[r2SCAN+U+rVV10] Li2PbMoCl8 in P-1, triclinic: DOS effective mass md* of the conduction band = 4.7 mₑ, CB effective density of states at 300 K = 2.6e+20 cm⁻³, energy difference from the first conduction band to the next with the same spin = 1.24 eV, mh* = 2.0 mₑ, hole DOS effective mass = 3.6 mₑ, VB effective density of states at 300 K = 1.7e+20 cm⁻³
[r2SCAN+U] Ca2AcUO6 in R3: DOS effective mass md* of the conduction band = 11 mₑ, CB effective density of states at 300 K = 9.2e+20 cm⁻³, energy difference from the first conduction band to the next with the same spin = 0.00 eV, energy of the opposite-spin conduction band minimum above the CBM = 0.21 eV, hole DOS effective mass = 29 mₑ, VB effective density of states at 300 K = 3.9e+21 cm⁻³
[r²SCAN] K3PaSi2O8 in P-3m1, trigonal: DOS effective mass md* of the conduction band = 23 mₑ, CB effective density of states at 300 K = 2.7e+21 cm⁻³, energy of the next conduction band above the lowest one = 0.47 eV, mh* = 7.9 mₑ, hole DOS effective mass = 14 mₑ, VB effective density of states at 300 K = 1.3e+21 cm⁻³
[r²SCAN] Rb2Mg(SeO4)2·6H2O in P21/c: DOS effective mass md* of the conduction band = 0.62 mₑ, CB effective density of states at 300 K = 1.2e+19 cm⁻³, energy of the next conduction band above the lowest one = 0.54 eV, hole DOS effective mass = 32 mₑ, VB effective density of states at 300 K = 4.6e+21 cm⁻³, splitting of the top two valence bands = 0.00 eV
[r2SCAN+rVV10] C10H10N4O6Zn in P21/c, monoclinic: DOS effective mass md* of the conduction band = 4.2 mₑ, CB effective density of states at 300 K = 2.2e+20 cm⁻³, energy of the next conduction band above the lowest one = 0.00 eV, mh* = 26 mₑ, hole DOS effective mass = 18 mₑ, VB effective density of states at 300 K = 1.9e+21 cm⁻³
[r²SCAN] Li6NBr3 in P21/c: DOS effective mass md* of the conduction band = 0.37 mₑ, CB effective density of states at 300 K = 5.7e+18 cm⁻³, energy of the next conduction band above the lowest one = 0.52 eV, mh* = 14 mₑ, hole DOS effective mass = 10 mₑ, VB effective density of states at 300 K = 8.4e+20 cm⁻³
[r2SCAN+rVV10] BaNd2S4 in Pnma: DOS effective mass md* of the conduction band = 0.59 mₑ, CB effective density of states at 300 K = 1.1e+19 cm⁻³, energy of the next conduction band above the lowest one = 0.28 eV, mh* = 1.1 mₑ, hole DOS effective mass = 1.2 mₑ, VB effective density of states at 300 K = 3.2e+19 cm⁻³
[r2SCAN+rVV10] Tl2PuBr2Cl4 in C2/m, monoclinic: DOS effective mass md* of the conduction band = 7.8 mₑ, CB effective density of states at 300 K = 5.4e+20 cm⁻³, energy difference from the first conduction band to the next with the same spin = 0.23 eV, energy of the opposite-spin conduction band minimum above the CBM = 1.07 eV, mh* = 6.5 mₑ, hole DOS effective mass = 4.9 mₑ
[r2SCAN+rVV10] C9H12ClN in P-1, triclinic: DOS effective mass md* of the conduction band = 14 mₑ, CB effective density of states at 300 K = 1.3e+21 cm⁻³, energy of the next conduction band above the lowest one = 0.06 eV, mh* = 8.7 mₑ, hole DOS effective mass = 9.5 mₑ, VB effective density of states at 300 K = 7.3e+20 cm⁻³
[r²SCAN] Ba3CeNp2O9 in P-3m1, trigonal: DOS effective mass md* of the conduction band = 36 mₑ, CB effective density of states at 300 K = 5.4e+21 cm⁻³, energy difference from the first conduction band to the next with the same spin = 0.00 eV, mh* = 9.6 mₑ, hole DOS effective mass = 7.0 mₑ, VB effective density of states at 300 K = 4.7e+20 cm⁻³
[r²SCAN] TlZn4Sb3O12 in R3, rhombohedral: DOS effective mass md* of the conduction band = 0.78 mₑ, CB effective density of states at 300 K = 1.7e+19 cm⁻³, energy of the next conduction band above the lowest one = 2.03 eV, mh* = 2.9 mₑ, hole DOS effective mass = 4.4 mₑ, VB effective density of states at 300 K = 2.3e+20 cm⁻³
[r2SCAN+U] CuMnVO4 in Cmcm, orthorhombic: DOS effective mass md* of the conduction band = 10 mₑ, CB effective density of states at 300 K = 8e+20 cm⁻³, energy difference from the first conduction band to the next with the same spin = 0.00 eV, mh* = 2.3 mₑ, hole DOS effective mass = 4.1 mₑ, VB effective density of states at 300 K = 2.1e+20 cm⁻³
[r²SCAN] β-BiB3O6 in P21/c, monoclinic: DOS effective mass md* of the conduction band = 7.9 mₑ, CB effective density of states at 300 K = 5.6e+20 cm⁻³, energy of the next conduction band above the lowest one = 0.00 eV, mh* = 1.6 mₑ, hole DOS effective mass = 3.1 mₑ, VB effective density of states at 300 K = 1.4e+20 cm⁻³
[r2SCAN+rVV10] C13H13N5O6 in P-1: DOS effective mass md* of the conduction band = 7.4 mₑ, CB effective density of states at 300 K = 5e+20 cm⁻³, energy of the next conduction band above the lowest one = 0.05 eV, mh* = 5.5 mₑ, hole DOS effective mass = 7.2 mₑ, VB effective density of states at 300 K = 4.9e+20 cm⁻³
[r²SCAN] LiScNiGe in F-43m, cubic: DOS effective mass md* of the conduction band = 4.0 mₑ, CB effective density of states at 300 K = 2e+20 cm⁻³, energy of the next conduction band above the lowest one = 1.42 eV, mh* = 0.41 mₑ, hole DOS effective mass = 2.3 mₑ, VB effective density of states at 300 K = 8.9e+19 cm⁻³
[r²SCAN] PbGaO(BO3) in Pnma, orthorhombic: DOS effective mass md* of the conduction band = 2.6 mₑ, CB effective density of states at 300 K = 1e+20 cm⁻³, energy of the next conduction band above the lowest one = 0.20 eV, mh* = 2.1 mₑ, hole DOS effective mass = 3.6 mₑ, VB effective density of states at 300 K = 1.7e+20 cm⁻³
[r2SCAN+U] Rb3ZnMn2F9 in P-3m1, trigonal: DOS effective mass md* of the conduction band = 0.49 mₑ, CB effective density of states at 300 K = 8.6e+18 cm⁻³, energy difference from the first conduction band to the next with the same spin = 1.49 eV, mh* = 22 mₑ, hole DOS effective mass = 31 mₑ, VB effective density of states at 300 K = 4.3e+21 cm⁻³
[r2SCAN+rVV10] BaZnOTe in Cmcm: DOS effective mass md* of the conduction band = 0.43 mₑ, CB effective density of states at 300 K = 7e+18 cm⁻³, energy of the next conduction band above the lowest one = 1.27 eV, mh* = 0.70 mₑ, hole DOS effective mass = 0.86 mₑ, VB effective density of states at 300 K = 2e+19 cm⁻³
[r2SCAN+U] Li2CoCrO4 in P2/m, monoclinic: DOS effective mass md* of the conduction band = 2.0 mₑ, CB effective density of states at 300 K = 7e+19 cm⁻³, energy difference from the first conduction band to the next with the same spin = 0.18 eV, mh* = 5.9 mₑ, hole DOS effective mass = 17 mₑ, VB effective density of states at 300 K = 1.8e+21 cm⁻³
[r2SCAN+rVV10] CsLiSiAs2 in Cmme, orthorhombic: DOS effective mass md* of the conduction band = 0.55 mₑ, CB effective density of states at 300 K = 1e+19 cm⁻³, energy of the next conduction band above the lowest one = 0.75 eV, mh* = 0.82 mₑ, hole DOS effective mass = 1.2 mₑ, VB effective density of states at 300 K = 3.1e+19 cm⁻³
[r²SCAN] Ba6PtTi5O18 in P3m1, trigonal: DOS effective mass md* of the conduction band = 7.4 mₑ, CB effective density of states at 300 K = 5.1e+20 cm⁻³, energy of the next conduction band above the lowest one = 0.03 eV, mh* = 5.1 mₑ, hole DOS effective mass = 10 mₑ, VB effective density of states at 300 K = 8.2e+20 cm⁻³
[r²SCAN] Ba3HfF10 in Cmcm: DOS effective mass md* of the conduction band = 6.3 mₑ, CB effective density of states at 300 K = 4e+20 cm⁻³, energy of the next conduction band above the lowest one = 0.01 eV, mh* = 16 mₑ, hole DOS effective mass = 12 mₑ, VB effective density of states at 300 K = 1.1e+21 cm⁻³
[r²SCAN] Ba4Ta2O9 in C2/c: DOS effective mass md* of the conduction band = 1.2 mₑ, CB effective density of states at 300 K = 3.4e+19 cm⁻³, energy of the next conduction band above the lowest one = 0.12 eV, mh* = 3.5 mₑ, hole DOS effective mass = 5.5 mₑ, VB effective density of states at 300 K = 3.3e+20 cm⁻³
[r²SCAN] YSi4B18C in C2/m, monoclinic: DOS effective mass md* of the conduction band = 0.83 mₑ, CB effective density of states at 300 K = 1.9e+19 cm⁻³, energy of the next conduction band above the lowest one = 0.00 eV, mh* = 0.90 mₑ, hole DOS effective mass = 3.1 mₑ, VB effective density of states at 300 K = 1.4e+20 cm⁻³